Computed values

Crystal	Space group	System	Functional	(+/0) defect level above the top of the valence band [eV]	(+/0) defect level below the bottom of the conduction band [eV]
YCuTe2	P3m1	Mg on Cu's site	DFT-HSE06	1.10	0.03